formula  space group  system  functional  remark  average volume per atom [Å³/atom]
Ni₂Co₂GeSi  P4mm  -  DFT (LDA)  doubtful  11.1
PdS₂Br₆  P1̄  -  optB88-vdW  -  27.1
WAu4  I4/m  -  PET-OMat-S (machine-learned potential)  -  17.5
Co₂IrNb  Amm2  +1% uniaxial strain along [010]  SevenNet-0 (machine-learned potential)  -  13.3